Task: estimate the DFT-PBEsol result for magnesium-doped HfO2, monoclinic P21/c polymorph, 3.12% cation-site substitution, 1.56% of O sites vacant as compensation (polar-phase (001) in-plane lattice, ε_∥ = +2%, this phase in its lowest-energy epitaxial orientation, single quasirandom Hf31MgO63 supercell) (remark: not checked against measurements).
Answer: energy relative to the polar orthorhombic Pca2_1 film -91.4 meV per formula unit

Q: What does HSE06 on r2SCAN+rVV10 geometries give for P42/nmc tetragonal ZrO2, Sr on 6.25% of cation sites, compensating O vacancies on 3.12% of O sites (polar-phase (111) in-plane lattice, ε_∥ = 0%, this phase in its lowest-energy epitaxial orientation, single quasirandom Zr30Sr2O62 supercell) (remark: the same calculation in r2SCAN+rVV10 missed its lab check)?
A: The energy relative to the polar orthorhombic Pca2_1 film is -4.5 meV per formula unit.

Q: What does DFT-PBEsol give for ZrO2, tetragonal, S.G. P42/nmc, 6.25% of cation sites occupied by Sn (polar-phase (001) in-plane lattice, ε_∥ = 0%, this phase in its lowest-energy epitaxial orientation, single quasirandom Zr30Sn2O64 supercell) (remark: the same calculation in r2SCAN+rVV10 missed its lab check)?
A: The energy relative to the polar orthorhombic Pca2_1 film is 28.3 meV per formula unit.

Q: What does DFT (LDA) give for antipolar Pbca-HfO2 with 6.25% of the host cations replaced by neodymium and 1.56% of the oxygen sites left vacant to compensate (polar-phase (111) in-plane lattice, ε_∥ = +2%, this phase in its lowest-energy epitaxial orientation, single quasirandom Hf30Nd2O63 supercell) (remark: not checked against measurements)?
A: The energy relative to the polar orthorhombic Pca2_1 film is -16.4 meV per formula unit.

Q: What does DFT-r2SCAN give for polar orthorhombic ZrO2 (space group 29) with cation-site La at 6.25% and compensating O vacancies on 1.56% of the O sublattice (polar-phase (001) in-plane lattice, ε_∥ = -1%, this phase in its lowest-energy epitaxial orientation, single quasirandom Zr30La2O63 supercell) (remark: not checked against measurements)?
A: The energy relative to the polar orthorhombic Pca2_1 film is 0.0 meV per formula unit.

Task: estimate the r2SCAN+rVV10 result for tetragonal (P42/nmc) Hf0.5Zr0.5O2 with Ba on 3.12% of the cation sites and compensating vacancies on 1.56% of the O sites (clamped to the polar phase's (001) plane at -1% biaxial strain, in its own lowest orientation, one quasi-random Zr16Hf15BaO63 cell) (remark: this method missed its lab check; the tetragonal cell is distorted, and is tetragonal only on average).
Answer: energy relative to the polar orthorhombic Pca2_1 film 53.6 meV per formula unit

Task: estimate the HSE06 on r2SCAN+rVV10 geometries result for tetragonal (P42/nmc) ZrO2 with La on 12.5% of the cation sites and compensating vacancies on 3.12% of the O sites (clamped to the polar phase's (111) plane at 0% biaxial strain, in its own lowest orientation, one quasi-random Zr28La4O62 cell) (remark: the same calculation in r2SCAN+rVV10 missed its lab check; the polar phase is strongly distorted).
Answer: energy relative to the polar orthorhombic Pca2_1 film -22.2 meV per formula unit

Q: What does DFT (LDA) give for O-deficient monoclinic ZrO2 (P21/c) with 1.56% of O sites vacant and uncompensated (sharing the in-plane lattice of the polar phase's (001) film at -2% biaxial strain, in the orientation where its own energy is lowest, Zr32O63 computational cell) (remark: not checked against measurements)?
A: The energy relative to the polar orthorhombic Pca2_1 film is -23.0 meV per formula unit.

Q: What does r2SCAN+rVV10 give for polar orthorhombic (Pca21) HfO2 with Ca on 6.25% of the cation sites and compensating vacancies on 3.12% of the O sites (clamped to the polar phase's (111) plane at -2% biaxial strain, in its own lowest orientation, one quasi-random Hf30Ca2O62 cell) (remark: not checked against measurements)?
A: The energy relative to the polar orthorhombic Pca2_1 film is 0.0 meV per formula unit.

Task: estimate the DFT-r2SCAN result for antipolar Pbca-HfO2 with 6.25% of the host cations replaced by barium and 3.12% of the oxygen sites left vacant to compensate (polar-phase (001) in-plane lattice, ε_∥ = +2%, this phase in its lowest-energy epitaxial orientation, single quasirandom Hf30Ba2O62 supercell) (remark: not checked against measurements).
Answer: energy relative to the polar orthorhombic Pca2_1 film -35.7 meV per formula unit

Q: What does HSE06 on r2SCAN+rVV10 geometries give for antipolar Pbca-Hf0.5Zr0.5O2 with 12.5% of the host cations replaced by yttrium and 3.12% of the oxygen sites left vacant to compensate (polar-phase (001) in-plane lattice, ε_∥ = +2%, this phase in its lowest-energy epitaxial orientation, single quasirandom Hf14Zr14Y4O62 supercell) (remark: not checked against measurements)?
A: The energy relative to the polar orthorhombic Pca2_1 film is -10.7 meV per formula unit.

Task: estimate the DFT (LDA) result for polar orthorhombic (Pca21) HfO2 with Sn on 6.25% of the cation sites (polar-phase (111) in-plane lattice, ε_∥ = +2%, this phase in its lowest-energy epitaxial orientation, single quasirandom Hf30Sn2O64 supercell) (remark: not checked against measurements).
Answer: energy relative to the polar orthorhombic Pca2_1 film 0.0 meV per formula unit